When orthorhombic Y$_{3}$SiGeF (space group Pmm2) (1/1 superlattice) is calculated with DFT-PBEsol, the volumetric mass density is 4.680 g/cm³, the mean nearest-neighbor separation is 2.581 Å, the cell parameter a is 3.731 Å, the lattice parameter b is 3.986 Å, the lattice parameter c is 9.221 Å and the mean interatomic distance between silicon and its 8 nearest neighbouring atoms is 2.968 Å. When trigonal Si$_{3}$Sn (space group P3m1) is calculated with DFT-r2SCAN, the volumetric mass density is 3.586 g/cm³, the mean nearest-neighbor separation is 2.423 Å, the cell parameter a is 4.027 Å, the lattice parameter c is 6.693 Å and the mean interatomic distance between silicon and its 4 nearest neighbouring atoms is 2.461 Å. We ran DFT-r2SCAN on tetragonal Cs$_{2}$SnGeBr$_{6}$ (space group P4/mmm) (1/1 superlattice) and found that its volumetric mass density is 4.222 g/cm³, its mean nearest-neighbor separation is 3.039 Å, its cell parameter a is 5.687 Å, its lattice parameter c is 11.39 Å, its mean interatomic distance between tin and its 6 nearest neighbouring atoms is 2.877 Å and its mean interatomic distance between germanium and its 6 nearest neighbouring atoms is 2.813 Å. When monoclinic Pt$_{2}$NiPdSi$_{4}$ (space group Pm) (2/2 superlattice) is calculated with DFT-PBE, the volumetric mass density is 9.544 g/cm³, the mean nearest-neighbor separation is 2.390 Å, the cell parameter a is 5.978 Å, the lattice parameter b is 3.514 Å, the lattice parameter c is 11.06 Å and the conventional-cell β is 90.15 deg.